First-principles data

[r2SCAN on HSE06 geometries] AlN, complex of a substitutional Zn impurity at the Al site and a substitutional C impurity at the N site (Zn_Al–C_N), charge -1, spin 1/2, about C3v symmetry, nucleus: Al with 3 N at 1.89 to 1.92 Å and 1 C at 1.91 Å, 1.91 Å from the atom with the most spin, mean of 3 alike (remark: the isotropic part lacks core polarization): isotropic ²⁷Al HFCC = -27.1 MHz, ²⁷Al anisotropic hyperfine constant b (A∥ = a + 2b) = 1.59 MHz
[DD-PBE0 on HSE06 geometries] α-Al2O3 (R-3c), complex of a substitutional N impurity at the O site and a substitutional Ge impurity at the Al site (N_O–Ge_Al), charge +1, spin 1/2, about C1 symmetry, nucleus: Al with 5 O at 1.86 to 1.98 Å and 1 N at 1.92 Å, 1.92 Å from the atom with the most spin (remark: the isotropic part lacks core polarization): isotropic ²⁷Al HFCC = -21.9 MHz, ²⁷Al anisotropic hyperfine constant b (A∥ = a + 2b) = 1.15 MHz